Sc4RhGa3 (space group P4/mmm) by DFT-PBEsol => V/N 17.7 Å³/atom
Ta2Ge (space group I4/mcm), (101) surface, 8.0 Å film by PET-OMat-S (machine-learned potential) => surface energy per unit area 1.97 J/m²
orthorhombic Hf₂Au₈Zn(010) surface (space group Immm), 9.8 Å thick layer by r²SCAN+SOC => electronic density of states near the Fermi level (within about 0.2 eV) 0.400 states/eV per atom
rhombohedral Sc₄PtCu₂Al (space group R3̄m) by SG4 (remark: doubtful: it includes the strain energy of another functional's geometry) => E_f -0.56 eV atom⁻¹
Hf5Ti2C7 (space group C2/m), Si substituting for C (site 2 of 4), 1 in 21 by SG4 (remark: doubtful: it includes the strain energy of another functional's geometry) => substitution energy 3.08 eV
GaAl7As4Sb4 (space group R3m), neutral Sb vacancy (site 2 of 4), 48-atom cell, from the pure elements by SevenNet-0 (machine-learned potential) => defect formation energy 1.62 eV
tetragonal ordered PbSe₀.₃₇₅Te₀.₆₂₅ (space group P4̄m2), neutral missing Se atom (VSe) (site 1 of 2), relative to the pure elements, supercell of 32 atoms by r²SCAN+rVV10 => defect formation energy 2.76 eV
rutile-type RuO₂, Rh dopant on a Ru site (RhRu), 1 out of 8 by DFT (r2SCAN) => electronic density of states near the Fermi level (within about 0.4 eV) 0.541 states/eV per atom
ZrTiTe4 (space group P2/m) by DFT (LDA) => electronic density of states near the Fermi level (within about 0.4 eV) 0.476 states/eV per atom
monoclinic CuIn₂Se₃Cl(010) surface (space group Cm), 10.2 Å thick layer by r²SCAN+D3(BJ)-ATM => conduction band minimum below the vacuum level 4.46 eV
tetragonal SrMg₂Zn₂ (space group I4/mmm), neutral missing Zn atom (VZn), 25-atom supercell by hybrid DFT (HSE06) => electronic density of states near the Fermi level (within about 0.4 eV) 0.520 states/eV per atom
tetragonal SrNiSnGe₂ (space group I4mm), neutral missing Sr atom (VSr), 25-atom supercell by hybrid DFT (HSE06) => electronic density of states near the Fermi level (within about 0.4 eV) 0.325 states/eV per atom
tetragonal TiV (space group P4/nmm) by TM => E_f 0.05 eV atom⁻¹
Hf5Co2Au (space group I4/mcm), neutral Au-on-Co antisite, 32-atom cell by DFT (r2SCAN) => electronic density of states near the Fermi level (within about 0.4 eV) 0.845 states/eV per atom
cubic Ca₃Ir₄Sn₄ (space group I4̄3m) by DFT-PBEsol (remark: without LO-TO splitting) => highest phonon wavenumber at q = 0 (without LO–TO splitting) 267 cm-1
Zr2TiN2 (space group C2/m) by PET-OMAD-S (machine-learned potential) => compression modulus 186 GPa
Sn5SSe4 (space group I4/mmm) by hybrid DFT (HSE06) (remark: doubtful: the gap is so narrow that the bands may be crossed or inverted) => theoretical bandgap 0.03 eV
Ni5O8 (space group R-3m) by hybrid DFT (HSE06) => maximum atom-resolved spin moment 1.779 μB
monoclinic PtNb₂S₄Se₂ (space group C2/m), neutral missing S atom (VS) (next to 3 Nb), relative to the pure elements, supercell of 27 atoms by DFT (LDA) (remark: doubtful: it includes the strain energy of another functional's geometry) => defect formation energy 2.48 eV
Ruddlesden-Popper Ba2SnO4 (space group I4/mmm), Li substituting for Sn, 1 in 5 by hybrid DFT (HSE06) => theoretical maximum gap around the Fermi energy 2.993 eV, theoretical occupied-unoccupied gap 0.000 eV, total spin moment per cell 3 μB, maximum atom-resolved spin moment 0.835 μB
hexagonal SrAuP (space group P6̄m2) by DFT (LDA) (remark: doubtful: it includes the strain energy of another functional's geometry) => E_f -0.98 eV atom⁻¹
trigonal CoNi₂Cu₂(0001) surface (space group P3̄m1), 10.2 Å thick layer by EAM (force field) => surface energy per unit area 1.42 J/m²
orthorhombic K₂P₃ (space group Fddd), neutral native K interstitial (Kᵢ), 40-atom supercell by hybrid DFT (HSE06) => theoretical maximum gap around the Fermi energy 1.452 eV, theoretical occupied-unoccupied gap 0.000 eV
γ2-Mn5Al8 (space group R3m), Ag substituting for Mn (next to 6 Al and 6 Mn), 1 in 10 by r²SCAN+rVV10 (remark: doubtful: it includes the strain energy of another functional's geometry) => substitution energy 0.77 eV
RbScTe2 (space group P63/mmc) by DFT (r2SCAN) => electron effective mass 0.68 m_0
rhombohedral Rb₄MnBr₆ (space group R3̄c), neutral missing Rb atom (VRb) (6-fold site), 44-atom supercell by r²SCAN+rVV10 => theoretical maximum gap around the Fermi energy 3.113 eV, theoretical occupied-unoccupied gap 0.000 eV
B20 RuGe (space group P2₁3), Os dopant on a Ru site (OsRu), 1 out of 16 by DFT (r2SCAN) => a-axis lattice constant 4.860 Å, mean dopant-site bond length (CN = 13) 2.787 Å, change in cell volume per atom 0.208 %
cubic ZrTi₃Ni₄Ge₄ (space group P4̄3m) by hybrid DFT (HSE06) => Debye temperature from elastic constants 489.6 K
rhombohedral Sc₄Ru₂GaSn (space group R3̄m), Al dopant on a Ga site (AlGa), 1 out of 4 by hybrid DFT (HSE06) => electronic density of states near the Fermi level (within about 0.4 eV) 0.391 states/eV per atom
monoclinic Ni₆Sn₇Bi (space group Pm), Ga dopant on a Sn site (GaSn) (site 5 of 7), 1 out of 14 by DFT-PBEsol => substitution energy 0.12 eV
orthorhombic MgZn₂S₃(100) surface (space group Cmc2₁), 5.8 Å thick layer by DFT-PBEsol => surface energy per unit area 0.50 J/m²
orthorhombic MgCuVO₄ (space group Cmcm), P dopant on an O site (P_O) (4-fold site), 1 out of 16 by DFT-PBEsol (remark: doubtful: the moment doesn't fit the electron count, so bands are partly filled on this k-mesh) => total spin moment per cell 0.516 μB, maximum atom-resolved spin moment 0.113 μB